Computed values

compound	space group	method	net spin moment [μB/atom]
La2NiRuO6	P21/c, No. 14	r2SCAN+U	0.00
GdYAsI2	P3m1, No. 156	r2SCAN+rVV10	0.00
LiCoAsO4	P21/m, No. 11	r2SCAN+U	0.00
TaCoIr	P63/mmc	r²SCAN	0.00
ScZr2Al2	P4/mbm, No. 127	r²SCAN	0.12
V4WFe	P4/mmm	r²SCAN	0.00
Na5RhO4	C2/m, No. 12	r²SCAN	0.00
TaNi2Se3	P21/m, No. 11	r2SCAN+rVV10	0.00
Hg3MnTe4	P-43m, No. 215	r2SCAN+rVV10	0.00
trigonal FeGa2S4	-	r2SCAN+rVV10	0.00
LaMn6Ge6	Amm2, No. 38	r²SCAN	0.00
Tl3Np3TiS8	R-3m	r2SCAN+rVV10	0.80
Cs2MgVF6	Fm-3m, No. 225	r2SCAN+U	0.30
InAl4Te7	Pmn21, No. 31	r2SCAN+rVV10	0.00
NaCeP2S6	P-1	r²SCAN	0.10
Tl2MnSnTe4	I-42m	r2SCAN+rVV10	0.00